DFT results

CuLiP₂ (C2/m) / PET-MAD-S 1.6 (machine-learned potential) / G_H: 22.34 GPa / E_VRH: 56.48 GPa / Poisson's ratio from the Hill-averaged bulk and shear moduli: 0.264 / polycrystalline longitudinal sound velocity: 4.756 km s⁻¹ / transverse wave speed c_T in a polycrystalline solid: 2.693 km s⁻¹ / Debye characteristic temperature from elastic data: 341.2 K
Co₅Ni (P2/m) / optB86b-vdW / calculated bandgap: 0.00 eV
InGaAs₂ (R3̄m) / SOGGA / DOS near E_F (about ±0.2 eV): 0.524 states/eV per atom / average band velocity magnitude at E_F: 8.124 10⁵ m/s / free-carrier plasma energy averaged over all directions: 7.784 eV / bare in-plane plasma frequency ω_p,ab: 7.790 eV / bare c-axis plasma frequency ω_p,c: 7.772 eV / direction-averaged ρλ: 7.915 10⁻¹⁶ Ω m²
CaSr₃SO₃ (Pm3̄m) / DFT-PBEsol / K_0: 76 GPa
La₃O₄Cl (P4/mmm) / SG4 (remark: doubtful: the cell is unstable against strain in DFT) / stiffness matrix element C11: 147.1 GPa / stiffness matrix element C12: 46.68 GPa / stiffness matrix element C13: 17.05 GPa / stiffness matrix element C33: 66.77 GPa / stiffness matrix element C44: -7.92 GPa
CuAg3Si2Se6 (P1), at 1.5 GPa / DFT-r2SCAN / mean atomic volume: 22.9 Å³ per atom
Zn₂PtBa (R3̄m) / MACE-MPA-0 (machine-learned potential) / lowest optical phonon frequency at Γ (imaginary shown as negative): 27.41 1/cm
Cd₂SiGeP₄ (I4̄) / GLLB-SC / m_h* (harmonic average over directions): 0.296 m₀
K₂SrSiS₃Se (P1) / PET-MAD-S 1.6 (machine-learned potential) / mean atomic volume: 26.9 Å³ per atom
Cd₂SrK₂S₄ (C2/m) / DFT-r2SCAN / mean atomic volume: 27.7 Å³ per atom
KCuCl2 (R-3m), +2% biaxial strain in the (0001) plane / DFT-r2SCAN / mean atomic volume: 36.2 Å³ per atom
ScZr3O (Pm-3m) / MACE-MPA-0 (machine-learned potential) / K_0: 106 GPa
Ni₂LiIO₆ (R3) / CAM-B3LYP / calculated lowest direct bandgap: 7.005 eV / G_H: 60.42 GPa / E_VRH: 153.1 GPa / stiffness matrix element C11: 242.5 GPa / stiffness matrix element C12: 93.05 GPa / stiffness matrix element C13: 42.25 GPa
MgKPCl₆ (P312), +3.6% biaxial strain in the (10-10) plane / PBEsol0 / calculated lowest direct bandgap: 4.894 eV
Pb3SnS4 (Amm2) / DFT (LDA) / formation enthalpy: -0.58 eV/atom
PtZr₃Se₈ (P3̄m1) / BEEF-vdW / mean atomic volume: 27.1 Å³ per atom
YScAlN3 (P3m1), -2% uniaxial strain along [0001] / DFT-PBEsol (remark: without LO-TO splitting) / highest optical phonon frequency at Γ: 666 1/cm
MgBr₂ (I4̄2d) / DFT-r2SCAN / lowest optical phonon frequency at Γ (imaginary shown as negative): 43.54 1/cm / mean electronic dielectric constant ε_∞: 2.677 / orientationally averaged refractive index in the long-wavelength limit: 1.636 / optical birefringence (extraordinary minus ordinary): 0.013
Hf₂S₃Se (Pm), -2.25% biaxial strain in the (100) plane, other dimensions held / r²SCAN+D3(BJ) (remark: without LO-TO splitting) / highest optical phonon frequency at Γ: 338 1/cm
RhMg₂ (C2/c) / DFT-HSE06 / calculated bandgap: 0.00 eV
AlIn₂Y₂N₅ (R3̄m), +4.5% shear strain between [0001] and [11-20] / HISS / calculated bandgap: 2.97 eV
HgCN₂ (P2₁/c), +1.2% uniaxial strain along [001] / r²SCAN+rVV10 / lowest optical phonon frequency at Γ (imaginary shown as negative): 32.00 1/cm
Pt₂TiZrSi₂ (P4̄m2), -4.5% biaxial strain in the (001) plane, other dimensions held / PET-OMAD-S (machine-learned potential) (remark: without LO-TO splitting) / highest optical phonon frequency at Γ: 394 1/cm
Pt₄Ti₃ (I4/mmm), +1.6% uniaxial strain along [100], other dimensions held / DFT-r2SCAN / DOS near E_F (about ±0.2 eV): 0.697 states/eV per atom / elastic strain energy: 2.791 meV atom⁻¹ / uniaxial stress (+ tensile, − compressive): 3.578 GPa
Al₃Ni₅ (Cmmm), +2% biaxial strain in the (100) plane, other dimensions held / EAM (force field) / elastic strain energy: 11.47 meV atom⁻¹ / mean in-plane stress σ_∥ (positive = tensile): 7.667 GPa
SiGe (P6̄m2) / DFT-HSE06 (remark: doubtful: it includes the strain energy of another functional's geometry) / formation enthalpy: 0.03 eV/atom
YGe₃ (Cmcm) / v2-sregTM / calculated bandgap: 0.00 eV
Ga₂Ag₂Pt₃Pd (I4mm) / AM05 (remark: doubtful: it includes the strain energy of another functional's geometry) / alloy formation enthalpy from the P4/mmm parent compounds Pt₂AgGa and Pd₂AgGa: -4.009 meV atom⁻¹
AuAg₂SbTe₄ (I4̄2m) / PET-OMAD-S (machine-learned potential) / stiffness matrix element C44: 15.27 GPa / Poisson's ratio from the Hill-averaged bulk and shear moduli: 0.403 / polycrystalline longitudinal sound velocity: 3.029 km s⁻¹ / transverse wave speed c_T in a polycrystalline solid: 1.224 km s⁻¹ / Debye characteristic temperature from elastic data: 130.0 K
Ti₅CN₄ (P6̄m2) / DFT-HSE06 / calculated bandgap: 0.00 eV
Si₃C (P3m1), at 3 GPa / PET-MAD-S 1.6 (machine-learned potential) / mean atomic volume: 14.2 Å³ per atom
Al₄GaInN₆ (Cm) / DFT-r2SCAN / formation enthalpy: -1.16 eV/atom